Simulation summary

* Mg2SSe [R-3m], -1% biaxial strain in the (0001) plane: GW (G₀W₀@PBE) calculated smallest direct gap 4.093 eV
* AgGa2BiSe2 [No. 119]: PBEsol volume 26.9 Å³/atom
* Sc2Se [No. 129], on the lattice of Sc2S: PBEsol density of states within about 0.2 eV of the Fermi level 0.880 states/eV per atom
* KRbMg2As2 [P4mm]: PET-OMAD-S (machine-learned potential) volume 27.3 Å³/atom